{"compound": "Al4As3Sb", "space_group": "No. 160", "system": "2 GPa", "method": "GFN1-xTB (tight binding)", "remark": "without LO-TO splitting", "highest-frequency Γ mode without LO–TO splitting [1/cm]": 425}